PBEsol on r2SCAN+rVV10 geometries run on bulk α (corundum, R-3c) Ga2O3 (remark: not checked against measurements) finished: energy with respect to the bulk β phase (space group C2/m) = 24.7 meV per cation